Calculated properties

At the DFT (PBEsol) level, RaCrS2 (space group P4/nmm) shows a single-crystal elastic constant C13 of 18.09 GPa, a single-crystal elastic constant C33 of 109.1 GPa, a single-crystal elastic constant C44 of 17.09 GPa, a highest spin moment of any atom of 3.400 μ_B, a MAE (positive for easy axis) of 0.111 meV per atom and a MAE per unit volume (positive for easy-axis anisotropy) of 0.739 MJ/m³. According to DFT (PBEsol), Mn2Fe3Pt2Ni3 (space group P4/mmm) (remark: doubtful) has a single-crystal elastic constant C13 of 154.4 GPa, a single-crystal elastic constant C33 of 286.4 GPa, a single-crystal elastic constant C44 of 123.1 GPa, a highest spin moment of any atom of 3.266 μ_B, a polycrystalline Poisson's ratio ν (Hill average) of 0.286 and a polycrystalline longitudinal sound velocity of 5.142 km/s. At the DFT (PBEsol) level, CoPtNi2Ag4 (space group I4mm) shows a single-crystal elastic constant C13 of 140.0 GPa, a single-crystal elastic constant C33 of 199.3 GPa, a single-crystal elastic constant C44 of 75.02 GPa, a highest spin moment of any atom of 1.860 μ_B, a polycrystalline Poisson's ratio ν (Hill average) of 0.361 and a polycrystalline longitudinal sound velocity of 4.450 km/s. At the r2SCAN meta-GGA level, Ag3VSSe3 (space group R3m) shows a single-crystal elastic constant C13 of 19.50 GPa, a single-crystal elastic constant C33 of 33.62 GPa, a single-crystal elastic constant C44 of 12.16 GPa, a polycrystalline Poisson's ratio ν (Hill average) of 0.334, a polycrystalline longitudinal sound velocity of 2.686 km/s and a polycrystalline shear wave velocity of 1.341 km/s. According to DFT (PBEsol), LiGaC (space group P6_3/mmc) has a single-crystal elastic constant C13 of 14.28 GPa, a single-crystal elastic constant C33 of 58.39 GPa, a single-crystal elastic constant C44 of 29.61 GPa, a polycrystalline Poisson's ratio ν (Hill average) of 0.250, a polycrystalline longitudinal sound velocity of 5.931 km/s and a polycrystalline shear wave velocity of 3.426 km/s. At the DFT (PBEsol) level, Ag2ClI (space group P3m1) shows a single-crystal elastic constant C13 of 29.49 GPa, a single-crystal elastic constant C33 of 41.79 GPa, a single-crystal elastic constant C44 of 3.16 GPa, a polycrystalline Poisson's ratio ν (Hill average) of 0.439, a polycrystalline longitudinal sound velocity of 2.736 km/s and a polycrystalline shear wave velocity of 0.905 km/s. According to DFT (PBEsol), Pt4Mn3Fe (space group I4/mmm) (on the lattice of Ni4Mn3Fe) has a single-crystal elastic constant C13 of 427.7 GPa, a single-crystal elastic constant C33 of 582.9 GPa, a single-crystal elastic constant C44 of 294.4 GPa, a highest spin moment of any atom of 2.312 μ_B, a polycrystalline Poisson's ratio ν (Hill average) of 0.347 and a polycrystalline longitudinal sound velocity of 6.276 km/s. According to DFT (PBEsol), LaRuCrSi2 (space group I-4m2) has a single-crystal elastic constant C13 of 94.57 GPa, a single-crystal elastic constant C33 of 174.9 GPa, a single-crystal elastic constant C44 of 76.71 GPa, a highest spin moment of any atom of 2.122 μ_B, a polycrystalline Poisson's ratio ν (Hill average) of 0.281 and a polycrystalline longitudinal sound velocity of 5.638 km/s. At the DFT (PBEsol) level, MgCdZnTe3 (space group P63mc) shows a single-crystal elastic constant C13 of 27.57 GPa, a single-crystal elastic constant C33 of 76.43 GPa, a single-crystal elastic constant C44 of 11.95 GPa, a polycrystalline Poisson's ratio ν (Hill average) of 0.342, a polycrystalline longitudinal sound velocity of 3.471 km/s and a polycrystalline shear wave velocity of 1.702 km/s. At the r2SCAN meta-GGA level, VNi6Ge6 (space group P6/mmm) (in the unit cell of HfNi6Ge6) shows a single-crystal elastic constant C13 of 93.54 GPa, a single-crystal elastic constant C33 of 326.8 GPa, a single-crystal elastic constant C44 of 68.12 GPa, a highest spin moment of any atom of 2.177 μ_B, a polycrystalline Poisson's ratio ν (Hill average) of 0.290 and a polycrystalline longitudinal sound velocity of 5.386 km/s. According to DFT (PBEsol), NiCoSi (space group P4/nmm) (on the lattice of RuCoSi) has a single-crystal elastic constant C13 of 133.0 GPa, a single-crystal elastic constant C33 of 249.6 GPa, a single-crystal elastic constant C44 of 5.86 GPa, a highest spin moment of any atom of 0.349 μ_B and a polycrystalline Poisson's ratio ν (Hill average) of 0.426. At the SG4 level, BaAg2 (space group P6/mmm) shows a single-crystal elastic constant C13 of 25.25 GPa, a single-crystal elastic constant C33 of 35.75 GPa, a single-crystal elastic constant C44 of 19.59 GPa, a polycrystalline Poisson's ratio ν (Hill average) of 0.304, a polycrystalline longitudinal sound velocity of 2.929 km/s and a polycrystalline shear wave velocity of 1.554 km/s. According to r2SCAN meta-GGA, Zr3CrAl3Si2 (space group P-62m) has a single-crystal elastic constant C13 of 88.03 GPa, a single-crystal elastic constant C33 of 214.6 GPa, a single-crystal elastic constant C44 of 101.9 GPa, a highest spin moment of any atom of 2.474 μ_B, a polycrystalline Poisson's ratio ν (Hill average) of 0.248 and a polycrystalline longitudinal sound velocity of 6.814 km/s. According to r2SCAN meta-GGA, CsTlZn2P2 (space group P-3m1) has a single-crystal elastic constant C13 of 15.55 GPa, a single-crystal elastic constant C33 of 60.11 GPa, a single-crystal elastic constant C44 of 18.30 GPa, a polycrystalline Poisson's ratio ν (Hill average) of 0.240, a polycrystalline longitudinal sound velocity of 3.753 km/s and a polycrystalline shear wave velocity of 2.195 km/s. According to HSE06 hybrid DFT, Ir2PtCu (space group P4/mmm) has a single-crystal elastic constant C13 of 230.2 GPa, a single-crystal elastic constant C33 of 308.8 GPa, a single-crystal elastic constant C44 of 163.5 GPa, a polycrystalline Poisson's ratio ν (Hill average) of 0.314, a polycrystalline longitudinal sound velocity of 4.710 km/s and a polycrystalline shear wave velocity of 2.455 km/s. According to r2SCAN meta-GGA, Y2NiZn (space group P4/mmm) has a single-crystal elastic constant C13 of 51.00 GPa, a single-crystal elastic constant C33 of 116.3 GPa, a single-crystal elastic constant C44 of 32.69 GPa, a polycrystalline Poisson's ratio ν (Hill average) of 0.293, a polycrystalline longitudinal sound velocity of 4.537 km/s and a polycrystalline shear wave velocity of 2.456 km/s. According to HSE06 hybrid DFT, CaPtPd2 (space group P4/mmm) has a single-crystal elastic constant C13 of 101.4 GPa, a single-crystal elastic constant C33 of 152.0 GPa, a single-crystal elastic constant C44 of 67.09 GPa, a polycrystalline Poisson's ratio ν (Hill average) of 0.332, a polycrystalline longitudinal sound velocity of 4.051 km/s and a polycrystalline shear wave velocity of 2.032 km/s. At the DFT (PBEsol) level, InAl5As3P3 (space group P3m1) shows a single-crystal elastic constant C13 of 40.87 GPa, a single-crystal elastic constant C33 of 147.2 GPa, a single-crystal elastic constant C44 of 34.08 GPa, a polycrystalline Poisson's ratio ν (Hill average) of 0.278, a Vickers hardness (empirical model) of 5.943 GPa and a polycrystalline longitudinal sound velocity of 6.051 km/s. According to r2SCAN meta-GGA, HfTiFe4 (space group P-3m1) (remark: doubtful) has a single-crystal elastic constant C13 of 79.73 GPa, a single-crystal elastic constant C33 of 282.9 GPa, a single-crystal elastic constant C44 of 75.33 GPa, a highest spin moment of any atom of 2.593 μ_B, a polycrystalline Poisson's ratio ν (Hill average) of 0.251 and a polycrystalline longitudinal sound velocity of 5.470 km/s. According to r2SCAN meta-GGA, PtCo2Ni9 (space group P4/mmm) (at 4 GPa) has a single-crystal elastic constant C13 of 199.2 GPa, a single-crystal elastic constant C33 of 321.4 GPa, a single-crystal elastic constant C44 of 151.8 GPa, a highest spin moment of any atom of 2.058 μ_B, a polycrystalline Poisson's ratio ν (Hill average) of 0.307 and a polycrystalline longitudinal sound velocity of 5.914 km/s. At the r2SCAN meta-GGA level, Hf2MnPt9 (space group P4/mmm) shows a single-crystal elastic constant C13 of 193.5 GPa, a single-crystal elastic constant C33 of 334.4 GPa, a single-crystal elastic constant C44 of 128.3 GPa, a highest spin moment of any atom of 4.288 μ_B, a polycrystalline Poisson's ratio ν (Hill average) of 0.317 and a polycrystalline longitudinal sound velocity of 4.426 km/s. At the r2SCAN meta-GGA level, MgCu2SnTe4 (space group I-42m) shows a single-crystal elastic constant C13 of 39.27 GPa, a single-crystal elastic constant C33 of 67.00 GPa, a single-crystal elastic constant C44 of 26.19 GPa, a polycrystalline Poisson's ratio ν (Hill average) of 0.318, a polycrystalline longitudinal sound velocity of 3.701 km/s and a polycrystalline shear wave velocity of 1.911 km/s. At the DFT (PBEsol) level, Zr2HgAl (space group P4/mmm) shows a single-crystal elastic constant C13 of 94.54 GPa, a single-crystal elastic constant C33 of 160.3 GPa, a single-crystal elastic constant C44 of 85.70 GPa, a polycrystalline Poisson's ratio ν (Hill average) of 0.316, a polycrystalline longitudinal sound velocity of 4.511 km/s and a polycrystalline shear wave velocity of 2.340 km/s. According to r²SCAN+rVV10, SnPtS4 (space group P3m1) has a single-crystal elastic constant C13 of 16.14 GPa, a single-crystal elastic constant C33 of 29.66 GPa, a single-crystal elastic constant C44 of 10.66 GPa and a polycrystalline Poisson's ratio ν (Hill average) of 0.246.